Calculated properties

MgLaGe (No. 129) was studied in r2SCAN, where its absorptive part ε2 of the interband dielectric function averaged from 800 to 2500 nm equals 14.
InPd2Y3 (No. 123) was studied in r2SCAN, where its absorptive part ε2 of the interband dielectric function averaged from 800 to 2500 nm equals 23.
Within r2SCAN, alpha2-ZnAu3 is found to have an absorptive part ε2 of the interband dielectric function averaged from 800 to 2500 nm of 78.
NiTi2N (No. 63) was studied in r2SCAN, where its absorptive part ε2 of the interband dielectric function averaged from 800 to 2500 nm equals 34.
AlY6Te5 (No. 12) was studied in r2SCAN+rVV10, where its absorptive part ε2 of the interband dielectric function averaged from 800 to 2500 nm equals 9.2.
Within r2SCAN, AuPdNi2Sc4 (No. 166) is found to have an absorptive part ε2 of the interband dielectric function averaged from 800 to 2500 nm of 11.
GaTa4Ge (No. 124) was studied in r2SCAN, where its absorptive part ε2 of the interband dielectric function averaged from 800 to 2500 nm equals 28.
Within r2SCAN, PdMo2Ta3 (No. 123) is found to have an absorptive part ε2 of the interband dielectric function averaged from 800 to 2500 nm of 41.
CoSc3 (No. 62) was studied in r2SCAN, where its absorptive part ε2 of the interband dielectric function averaged from 800 to 2500 nm equals 29.
Within r2SCAN, Rh6CaSiSb3 (No. 187) is found to have an absorptive part ε2 of the interband dielectric function averaged from 800 to 2500 nm of 27.
SrPdGa2Si (Imm2) was studied in r2SCAN, where its absorptive part ε2 of the interband dielectric function averaged from 800 to 2500 nm equals 18.
AuAg6Pd (No. 187) was studied in r2SCAN, where its absorptive part ε2 of the interband dielectric function averaged from 800 to 2500 nm equals 27.